Within WC, a substitutional W impurity at the Nb site (WNb) in MnNbO₄ (Cmmm, orthorhombic) (1 in 6) (remark: doubtful: it includes the strain energy of another functional's geometry) is found to have an energy of substitution of 1.99 eV.
The (110) surface of TiFe (Pm-3m) (8.2 Å film) was studied in LDA, where its electron work function equals 4.60 eV.
A substitutional Zn impurity at the Al site (ZnAl) (next to 4 P) in In₂Al₂P₃As (Pmm2, orthorhombic) (1 in 8) was studied in PET-MAD-S 1.6 (machine-learned potential), where its energy of substitution equals 0.90 eV.
A (110)-oriented slab of CuGaAl (about 8 Å thick, with Zn for the outermost Al) was studied in GGA-PBEsol, where its electron work function equals 4.37 eV.
Within r²SCAN+rVV10, a neutral vacant O site (VO) (site 4 of 4) in Mg₂ZnO₃ (P2/m, monoclinic) (48-atom cell, from the pure elements) (remark: doubtful: it includes the strain energy of another functional's geometry) is found to have an E_form of 6.41 eV.
A neutral N vacancy (site 1 of 2) in β-Si3N4 (P63/m) (28-atom cell, Si-rich) was studied in SevenNet-l3i5 (machine-learned potential), where its E_form equals 3.11 eV.
A (111) film of TiPt3 (about 9 Å thick) was studied in GGA-PBEsol, where its lattice parameter along the a axis equals 5.515 angstrom, its nearest-neighbor distance averaged over all atoms equals 2.625 angstrom and its thickness between the outermost atoms equals 6.754 angstrom.
Within LDA, Pt₃SSe₅ (R3, rhombohedral) is found to have an electronic density of states near the Fermi level (within about 0.4 eV) of 0.195 states/eV per atom.